## amorphous HfO2 with 6.7 OH/nm², reaction [C5HF6O2]* + HfCl4 → Cl* + [C5HF6O2]HfCl3* at a full inhibitor layer of hexafluoroacetylacetone (enol) (bound by Hhfac + OH* → C5HO2F6* + H2O; 2.5 per nm²), less one molecule per cell,, 1.19 nm² supercell
rev-vdW-DF2//r²SCAN+rVV10 results
remark: not checked against measurements; in the adsorbed product the ligand only bridges to the surface; one patch of a glass that a learned potential made; the reference layer relaxed to a lower form
reaction energy (from the separated reactants to the adsorbed products): -0.94 eV